DFT results

unsupported 8-cation-layer (101) slab cleaved from ferroelectric o-HfO2 (Pca21), polarization axis c, +3% applied biaxial strain, 1 OH⁻ bound to the positively poled surface and as many H⁺ to the negatively poled one per 39 Å² cell
functional: one-shot HSE06 on r2SCAN+rVV10 orbitals and geometries
remark: not checked against measurements; sensitive to the arrangement of H; the k-mesh can miss a band edge
ionisation energy (polarization's positive face): 7.81 eV
ionisation energy (polarization's negative face): 6.05 eV
electron affinity (polarization's positive face): 3.17 eV
electron affinity (polarization's negative face): 1.42 eV
theoretical band gap (counting any surface states): 4.6 eV

unsupported 6-cation-layer (100) slab cleaved from ferroelectric o-ZrO2 (Pca21), polar axis c, 1×2 cell, bare, doped with 2 N for O and 1 O vacancy per 51 Å² cell, dopants in the outermost cation layer
functional: r2SCAN+rVV10
remark: not checked against measurements; the doped film is only metastable; the k-mesh can miss a band edge
ionisation energy (face near the dopants): 6.67 eV
ionisation energy (far face): 7.25 eV
electron affinity (face near the dopants): 3.32 eV
electron affinity (far face): 3.90 eV
theoretical band gap (counting any surface states): 3.4 eV